Calculated properties

PET-OMAD-S (machine-learned potential) run on ZrW₂MoN₄ [P2/m, monoclinic], ε_biax = -1% in the (001) plane finished: elastic strain energy = 3.860 meV atom⁻¹, average in-plane stress (tensile positive) = -6.102 GPa
PET-OMat-S (machine-learned potential) run on NiCuAl₂ [P4/mmm, tetragonal], +3% axial strain in the [001] direction finished: elastic strain energy = 1.852 meV atom⁻¹, uniaxial stress σ (positive in tension) = 1.501 GPa
DFT-PBEsol run on ilmenite silver bismuthate, -2.4% biaxial (0001) strain at constant perpendicular cell length finished: elastic strain energy = 17.27 meV atom⁻¹, average in-plane stress (tensile positive) = -8.034 GPa
r2SCAN+D3(BJ) run on NbOCl3 [P42/mnm], -1.2% biaxial strain in the (001) plane finished: elastic strain energy = 1.085 meV atom⁻¹, average in-plane stress (tensile positive) = -0.444 GPa
MEAM (force field) run on MnFeCo₂ [P2/m, monoclinic], ε_biax = +2.4% in the (010) plane finished: elastic strain energy = 12.53 meV atom⁻¹, average in-plane stress (tensile positive) = 6.999 GPa
DFT-PBE run on Ba₄SrZr₅O₁₅ [Cmmm, orthorhombic], ε_biax = +0.75% in the (001) plane finished: elastic strain energy = 1.700 meV atom⁻¹, average in-plane stress (tensile positive) = 2.383 GPa
GFN1-xTB (tight binding) run on Bi₂Te₂Se [R3m, rhombohedral], -1.6% axial strain in the [1-100] direction finished: elastic strain energy = 0.706 meV atom⁻¹, uniaxial stress σ (positive in tension) = -0.486 GPa
SevenNet-0 (machine-learned potential) run on laffittite (AgHgAsS₃), ε_biax = +1.6% in the (010) plane finished: elastic strain energy = 1.194 meV atom⁻¹, average in-plane stress (tensile positive) = 0.495 GPa
MEAM (force field) run on MnFe₂ [Fmmm, orthorhombic], -4.5% biaxial (001) strain at constant perpendicular cell length finished: elastic strain energy = 68.12 meV atom⁻¹, average in-plane stress (tensile positive) = -23.02 GPa
DFT-PBEsol run on PZT 50/50 [I4/m, tetragonal], ε_biax = -0.8% in the (001) plane finished: elastic strain energy = 1.702 meV atom⁻¹, average in-plane stress (tensile positive) = -2.344 GPa
PET-MAD-S 1.6 (machine-learned potential) run on CsAu₃O₂ [P-3m1, trigonal], ε_biax = -0.75% in the (10-10) plane (remark: doubtful: it relaxed to a cell whose proportions differ from the given one's by over 8%) finished: elastic strain energy = -0.213 meV atom⁻¹, average in-plane stress (tensile positive) = 0.028 GPa
MACE-MPA-0 (machine-learned potential) run on CoPd₂Ni₃ [C2, monoclinic], -3% strain along the [001] axis, no transverse cell relaxation finished: elastic strain energy = 10.32 meV atom⁻¹, uniaxial stress σ (positive in tension) = -9.025 GPa